CuBi2S2Cl3 (space group C2/m) | vdW-DF3-opt2 | magnetic moment: 0.00 μ_B/atom
MnCoLaBaO6 (space group P-1) | r2SCAN+U | ΔEf: -2.54 eV atom⁻¹
Sc2Sr3O5Cl2 (space group Cmmm) | HSE06 hybrid DFT | computed direct band gap: 5.64 eV | density: 3.66 g/cm^3 | energy above the convex hull of competing phases: 16 meV per atom
BaHgSe2 (space group Pnnm) | r2SCAN+rVV10 | shear modulus: 7 GPa | tensile modulus: 19 GPa
Mo3LiAsS5 (space group Cmc21) | r2SCAN meta-GGA | density: 4.76 g/cm^3 | energy above the convex hull of competing phases: 19 meV per atom | cohesive energy: 4.53 eV atom⁻¹
ZnRe (space group R-3m) | r2SCAN meta-GGA | density: 14.36 g/cm^3 | cohesive energy: 4.45 eV atom⁻¹ | DOS at EF: 0.34 per eV per atom
MnNi2O4 (space group Cmmm) | r2SCAN+U | maximum local magnetic moment: 2.67 Bohr magnetons | spontaneous magnetization: 0.49 T | magnetic energy difference ΔE = E_other − EFM (lowest-energy other order): -73 meV per magnetic atom
copper strontium tin selenide (SrCu2SnSe4) (space group Ama2) | r2SCAN+rVV10 | magnetic moment: 0.00 μ_B/atom